DFT results

DD-RSH-CAM run on ordered In0.5Al0.5P [P-4m2], platinum dopant on an indium site (PtIn) finished: nearest-neighbor Pt-P distance (charge state -2) = 2.34 Å, Pt dopant offset from the lattice site at q = -2 = 0.03 Å